With GGA-PBEsol, we obtain for rock salt Al0.75Sc0.25N with In on 12.5% of the cation sites (stress-free, one quasi-random Al30Sc12In6N48 cell) (remark: not checked against measurements) an a lattice parameter of 4.257 Å.
With PBE0-D3(BJ)//ωB97X-D3(BJ), we obtain for the gas-phase dissociative electron attachment e⁻ + TaCl(OH) → Ta(OH)⁻ + Cl (remark: not checked against measurements; a ground state's spin is unsure) a thermochemical onset at 0 K of 4.74 eV.
Calculations on Cl substituting for Cu at the coincidence interface of Al-terminated θ-CuAl2(001) with Ti(0001) (1 solute per 1.08 nm², 3:15 surface unit cell match, twist angle 15°, Ti strain 0.1% and -3.6%) with r²SCAN (remark: this method missed its lab check; an idealized interface, with no sites tried inside the Ti; the partner has distorted; the host has moments that may be an artifact; the interface was relaxed in a higher electronic state; the conductor would break within itself first) yield a free-surface minus interface segregation energy per solute atom (Rice-Wang, negative = embrittling), with the solute on the CuAl<sub>2</sub> fracture surface of -0.72 eV and a shift in the work of separation per unit interface area due to segregation, for cleavage leaving the solute on CuAl<sub>2</sub> of -0.11 J/m².
With r2SCAN+rVV10, we obtain for the etch step (*Si)2(*SiH)SiH + HCl(g) → (*Si)(*SiH)SiHCl + *SiH (HCl breaking the Si-Si back bond) on Si(100)-(2×1), with one H on each dimer atom (1.18 nm² cell) an equilibrium length of the newly formed Si-Cl bond in the optimized product structure of 2.08 Å and an equilibrium length of the newly formed Si-H bond in the optimized product structure of 1.48 Å.
Calculations on the reaction Si-O + NH3 → Si-NH2 + H-O of one molecule with one Si-O bond in amorphous SiOₓ with x = 1.75 (modelled as Si40O70) (at one 1.63 Å bond picked as typical, with the attacked Si bonded to 3 O and 1 Si, and the leaving O to 2 Si at an angle of 144° to the bond) with transition-state theory on r2SCAN+rVV10 (remark: not checked against measurements; the glass is a bond-switching model; may be several orders of magnitude too high; no tunnelling or back reaction) yield a log10 of the reaction rate constant k in s⁻¹ at 25 °C, starting from the molecular precursor state beside the bond of -32.4 and a common logarithm of the rate per bond in s⁻¹ at sorption equilibrium with 1 bar of gas at 25 °C of -32.4.
With rev-vdW-DF2//r2SCAN+rVV10, we obtain for the reaction MoOCl4 → MoOCl3* + Cl* at a full inhibitor layer of (dimethylamino)trimethylsilane (bound by SiMe3(NMe2) → SiC5H14N* + ½ H2; 2.0 per nm²), less one molecule per cell, on W(110) (clean surface) (1.48 nm² surface unit cell) (remark: not checked against measurements; its electronic state is in doubt) a TS energy relative to separated reactants of -6.10 eV.
Calculations on reacted EtSH (split into C2H5S (on In) and H (on O)) on clean bixbyite In<sub>2</sub>O<sub>3</sub>(111) surface (0.56 nm⁻² coverage) with r2SCAN on r2SCAN+rVV10 geometries (remark: other products may be lower) yield an adsorbate-induced vacuum level shift relative to the adsorbate-free surface of -0.42 eV.
With r2SCAN+rVV10, we obtain for the reaction SiCl2(g) + Cl* → SiCl3* (insertion in a surface bond) at a surface Si atom on Cl-covered Si0.75Ge0.25(001)-2×1, strained to the lattice of Si (−1.0%) (2.36 nm² cell) (remark: one random arrangement of the alloy) a formed Si-Si bond length in the final state (FS) of 2.36 Å and a Si-Cl internuclear distance across the new bond in the optimized product structure of 2.02 Å.
With transition-state theory on rev-vdW-DF2//r2SCAN+rVV10, we obtain for the reaction [C5HF6O2]* + MoCl5 → Cl* + [C5HF6O2]MoCl4 at a full inhibitor layer of hexafluoroacetylacetone (enol) (bound by Hhfac + NH2* → C5HO2F6* + NH3; 1.7 per nm²) on a-Si<sub>3</sub>N<sub>4</sub> surface bearing 4.3 NH<sub>2</sub> groups and 4.3 NH groups per nm² (1.16 nm² supercell, gas pressure 10 Pa) (remark: not checked against measurements; a higher saddle may lie on the way; its edge-sharing tetrahedra may be unusually reactive; one patch of a glass that a learned potential made; the slab has a lower form; with estimated vibrations) a log10 of the net turnover frequency in s⁻¹ at 250 °C, neglecting competing reactions of -18.7, a log10 of the net turnover frequency in s⁻¹ at 400 °C, neglecting competing reactions of -14.9 and a log10 of the net turnover frequency in s⁻¹ at 550 °C, neglecting competing reactions of -12.4.
Calculations on the aqueous equilibrium [Cu(C2H5O7P2)(H2O)4]⁻ ⇌ [Cu(C2H5O7P2)(OH)(H2O)2]²⁻ + H2O + H⁺ (ligand, in any protonation state: 1-hydroxyethane-1,1-diphosphonate) with PBE0-D3(BJ)/SMD//B3LYP-D4 with 12 explicit outer waters (remark: the same calculation in ωB97M-V/SMD missed its lab check; the method's mean absolute error on like measurements is 2.2 log units) yield a pK_a at 25 °C of 4.8.
Calculations on gaseous VBr3 (name: vanadium tribromide) with r2SCAN-D4//ωB97X-D3(BJ) (remark: the singlet is spin-contaminated, so the true gap is probably about twice this) yield an E<sub>el</sub>(S = 0) − E<sub>el</sub>(S = 1) of 0.37 eV.
With PBE0-D3(BJ), we obtain for the gas-phase reaction AlMe2(NH2) → AlMe2 + NH2 (remark: not checked against measurements) a bond dissociation energy at 298 K (as an enthalpy) of 438.5 kJ mol⁻¹ and an entropy change of the reaction at 298 K and 1 bar of 162 J/(mol K).